Computed values

formula  space group  functional  remark  largest atomic magnetic moment [μ_B]  J_s [T]  abs((N_↑ − N_↓)/(N_↑ + N_↓)) at E_F [%]  FM stabilisation energy against the most favourable competing order [meV per magnetic atom]
Ag₆CuMn₅F₃₆  P-1  r²SCAN+U  the magnetic order is undecided  2.50  0.19  100  3